First-principles data

* LuBa<sub>2</sub>CsS<sub>4</sub> in Cmmm, orthorhombic: r2SCAN+rVV10 lowest optical vibration 50 cm⁻¹, top vibration frequency 275 cm⁻¹
* ScHgO<sub>2</sub> in R-3m, rhombohedral: r2SCAN+rVV10 least plasma energy over polarisations 2.95 eV, share of sunlight that a flat surface absorbs 68 %, plasmonic quality −ε1/ε2 at 633 nm 0.00, reflectance at 633 nm 14 %, contrast of the reflectance between polarisations at 633 nm 7 points
* Ti<sub>2</sub>ZrH<sub>4</sub> in Fd-3m, cubic: DFT-r2SCAN net magnetic moment 0.00 μB/atom
* CaGeH in Cmcm, orthorhombic: DFT-r2SCAN formation energy -0.57 eV/atom
* SrGa3Sn in I4mm: DFT-r2SCAN density 5.79 g/cm³, energy above competing phases 59 meV/atom, cohesive energy 3.11 eV/atom, states at Fermi level 0.23 per eV per atom
* Ga<sub>3</sub>SrLi in R-3m, rhombohedral: DFT-r2SCAN phonon-limited resistivity at 300 K 39.7 μΩ cm
* 2H-CuScO2 in P63/mmc: DFT-r2SCAN mean electron effective mass 1.16 m_e
* P4O7 in P1: DFT-HSE06 net magnetic moment 0.00 μB/atom
* Th5SiSb3 in P63/mcm: PBEsol, at 300 K with vibrations volume at 300 K with vibrations by PBEsol 27.48 Å³ per atom
* Ta<sub>2</sub>O<sub>5</sub> in C2/c, monoclinic: r2SCAN, of the electrons alone, at long wavelengths refractive index 2.198, birefringence 0.142; vs lab value: Ta2O5 (phase not stated): refractive index = 2.28 (at 400 nm)
* Zr<sub>3</sub>GeO<sub>8</sub> in P-43m, cubic, temperature: 300: DFT-r2SCAN lattice thermal conductivity in its best direction at 300 K by the Boltzmann equation in r2SCAN 7.70 W/(m K), lattice thermal conductivity in its worst direction at 300 K by the Boltzmann equation in r2SCAN 7.70 W/(m K), ratio of the best direction's lattice thermal conductivity to the worst's at 300 K by the Boltzmann equation in r2SCAN 1.00, mean lattice thermal conductivity with one isotope of each element at 300 K by the Boltzmann equation in r2SCAN 7.79 W/(m K), mean width of the phonons, as a share of their frequency, at 300 K by the Boltzmann equation in r2SCAN 1.6 %, share of the lattice thermal conductivity that is tunnelling between modes at 300 K by the Boltzmann equation in r2SCAN 5 %
* AuRbS in Cmcm, orthorhombic, temperature: 300, bands: hse06, carriers: holes, doping: 19: perturbation theory (r2SCAN) electronic permittivity, as AMSET was given it 4.2